DFT (LDA) predicts that Ge2ZnO2Cl2 (C2/m) has a me* of 0.65 m_0.
rVV10 predicts that C₅H₉NSe₃S (P1) has a me* of 1.57 m_0.
DFT-PBEsol gives Mn₂Mg₂S₃Se (C2/m) (remark: doubtful) a me* of 1.16 m_0.
DFT-r2SCAN gives HgCdTl₄Si₂S₈ (P4̄2m) a me* of 0.42 m_0.
SCAN+rVV10 predicts that Mg₈SSe₇ (P3m1) (-4.5% biaxial strain in the (0001) plane, other dimensions held) has a me* of 0.23 m_0.
r2SCAN+D3(BJ) predicts that HfZrSeO5 (Pm) (-1.5% uniaxial strain along [010]) has a me* of 0.55 m_0.
GLLB-SC gives Mg₂GeS₄ (P3̄m1) a me* of 0.35 m_0.
DFT-r2SCAN predicts that α-PbO2-type germanium(IV) oxide has a me* of 0.23 m_0.